Simulation summary

| Crystal | System | Method | Remark | Result |
|---|---|---|---|---|
| a free-standing (110) film of 6 cation layers cut from tetragonal (P42/nmc) ZrO2 | indexed on a 3.6 × 3.6 × 5.2 Å cell, with 4 H2O taken up on each face per 26 Å² cell | r²SCAN+rVV10 | this method missed its lab check; the bare film is only metastable | adsorption energy per H$_2$O relative to the bare film (negative if favorable) -1.355 eV |
| substrate-free Hf$_{0.5}$Zr$_{0.5}$O$_2$ film with a thickness of 12 cation layers, cut parallel to the (101) plane of the polar Pca21 crystal | polar along c, Hf and Zr ordered in alternate layers, positive face carrying 1 extra OH⁻ and negative face 1 extra H⁺ per 37 Å² | PBEsol on r²SCAN+rVV10 geometries | not checked against measurements; the bare film is only metastable | reaction energy relative to the bare film per pair of charges added to the surfaces, with uptake of H$_2$O (negative if favorable) -3.454 eV |
| substrate-free HfO$_2$ film with a thickness of 4 cation layers, cut parallel to the (101) plane of the polar Pca21 crystal | c as polar axis, F⁻ bound to the positive polar surface and F on O sites of the negative one, areal density 1 per 36 Å² each | r²SCAN+rVV10 | not checked against measurements; the bare film is only metastable | E(modified film + released H$_2$O) − E(bare film + consumed HF), per pair of charges added to the faces -3.776 eV; Δ(E$_{vac}$ − E$_{VBM}$) relative to the bare film (bulk VBM, mean of the two faces) 1.14 eV |